First-principles data

Formula & Space group & Case & Functional & Remark & Formation energy per atom [eV per atom] & experimental value \\
\hline
Ca1 F6 Lu1 Na1 & P3 & - & DFT (LDA) & doubtful: it includes the strain energy of another functional's geometry & -3.97 & - \\
ordered MnGa0.25Al0.75 & Pmmm & ferromagnetic & DFT (LDA) & doubtful: it includes the strain energy of another functional's geometry & -0.08 & - \\
F6 Na1 W1 & Fm-3m & - & DFT-PBEsol & doubtful: a missing or small moment may come from starting with too little spin, or none & -2.65 & F6 Na1 W1 (phase not stated): formation enthalpy = -2211 kJ/mol (single crystal) \\
Hg1 N2 V3 & P63/mmc & - & SevenNet-0 (machine-learned potential) & - & -0.67 & - \\